Simulation summary

formula & symmetry & system & functional & remark & result & experiment \\
\hline
rock-salt zinc oxide & Fm-3m & Al_Zn, substitution level 1/16 & MACE-MPA-0+D3(BJ) (machine-learned potential) & - & energy of substitution -2.65 eV & - \\
tetragonal BiCuOTe (100) surface & P4/nmm & 6.1 Å thick film & PET-OMAD-S (machine-learned potential) & - & surface energy 0.50 J/m2 & - \\
orthorhombic Ti3TaSi4 & Pmmm & - & PBEsol & - & density of states N(E) averaged over approximately EF ± 0.4 eV 0.606 states/eV per atom & - \\
C (carbon) & - & N_C in a sheet, with 5.56% nitrogen and +1.5% equibiaxial strain in the sheet plane & PBEsol & - & thickness between the outermost atoms 0.000 Å; average nearest-neighbor distance at the 3-coordinate dopant site 1.438 Å; per-atom area change ΔA/A0 0.000 % & - \\
trigonal Y2LaN3 & P-3m1 & C_N (next to 3 La and 3 Y), substitution level 1/12 & WC & - & theoretical HOMO-LUMO energy gap ΔEHL 0.000 eV & - \\
orthorhombic As2S3 (arsenic(III) sulfide) & Pnma & - & PBE0@PBE & - & theoretical band gap 2.41 eV & As2S3 (amorphous, glass): band gap 2.5 eV \\
hexagonal TaWS2Se2 & P-6m2 & In_Ta, substitution level 1/4 & PBE+D3(BJ) & - & energy of substitution 3.96 eV & - \\
tetragonal zirconium dioxide (100) surface & - & 9.1 Å thick film & GLLB-SC & - & theoretical band gap 5.65 eV & bulk ZrO2 (tetragonal, P42/nmc): band gap 5.8 eV \\
monoclinic WCd2ZnN4 & Pc & - & PBEsol & - & harmonic mean of the directional hole effective masses 1.261 m_0; mixing enthalpy with respect to Pmn21 Zn3WN4 and Pmn21 Cd3WN4 -1.720 meV per atom & - \\
orthorhombic Mo2W2Nb & Fmm2 & - & PET-OMat-S (machine-learned potential) & without LO-TO splitting & highest optical phonon frequency at Γ 236 1/cm & - \\
monoclinic SnCuAg2 (010) surface & Pm & 11.5 Å thick film & PBEsol & - & mean NN distance 2.732 Å; film thickness measured between the outermost atomic centers 9.535 Å; minimum interatomic distance 2.621 Å & - \\
trigonal NaCs2Br3 & P-3m1 & - & PBEsol & - & lattice parameter a 4.732 Å; lattice parameter c 12.03 Å; mass density 3.763 g cm⁻³; mean NN distance 3.330 Å; minimum interatomic distance 3.121 Å & - \\
orthorhombic Ti2SeS & Pmm2 & Br_S, biaxially strained by +1.2% in the (010) plane ({11-20} in parent hexagonal indices), 1 out of 8 replaced & LDA & - & density of states N(E) averaged over approximately EF ± 0.4 eV 0.365 states/eV per atom & - \\
rhombohedral In4AuPt & R-3m & - & MACE-MPA-0 (machine-learned potential) & - & Voigt–Reuss–Hill shear modulus 22.58 GPa; Hill-averaged Young's modulus 60.74 GPa; second-order elastic constant C11 97.01 GPa; second-order elastic constant C12 50.75 GPa; second-order elastic constant C13 47.46 GPa; second-order elastic constant C33 102.5 GPa & - \\
monoclinic InAl5P6 & Cm & - & PBEsol & - & softest optical mode frequency at q = 0 (negative if unstable) 80.72 1/cm & - \\
MoTe2 (molybdenum ditelluride) & - & Vac_Te (q = 0) in a sheet, 36-atom supercell & PBE & - & electron affinity 4.08 eV & - \\
orthorhombic tridymite (silica) & C2221 & Vac_O (q = 0) (site 3 of 3), 36-atom supercell & revPBE & - & theoretical widest DOS gap near the Fermi level EF 6.011 eV; theoretical HOMO-LUMO energy gap ΔEHL 6.011 eV & undoped SiO2 (phase not stated): band gap 9.0 eV (indirect) \\
Ge7C & P3m1 & neutral C vacancy, 32-atom cell, C-rich & LDA & doubtful: it includes the strain energy of another functional's geometry & defect formation enthalpy ΔHf -2.22 eV & - \\
PtNiSi2 & Pmn21 & (100) surface, 3.5 Å film & PBE & doubtful: it includes the strain energy of another functional's geometry & surface energy 1.71 J/m2 & - \\
VNb3S4Se4 & - & freestanding sheet & RPBE & - & density of states N(E) averaged over approximately EF ± 0.4 eV 0.531 states/eV per atom; electron spin polarization in an energy window around EF 15.42 %; largest on-site spin moment 1.406 μ_B & - \\
rutile (titanium dioxide) & - & (001) slab, 8.8 Å thick film & PBEsol & - & electron affinity 3.79 eV & TiO2 (rutile, P42/mnm): electron affinity 3.9 eV (approximate) \\
In2GaP3 & P3m1 & Mg substituting for In (site 2 of 2), 1 in 8 & PW91 & doubtful: it includes the strain energy of another functional's geometry & energy of substitution 0.08 eV & - \\
trigonal Cd4Se3Te & P3m1 & Sb_Cd (site 2 of 4), substitution level 1/16 & r2SCAN & - & lattice parameter a 4.414 Å; lattice parameter c 14.70 Å; average nearest-neighbor distance at the 4-coordinate dopant site 2.992 Å; ΔV/V (per-atom volumes) 1.778 % & - \\
CuAl2 & - & slab model of the (100) surface, thickness t ≈ 9 Å & PBEsol & - & density of states N(E) averaged over approximately EF ± 0.2 eV 0.369 states/eV per atom & - \\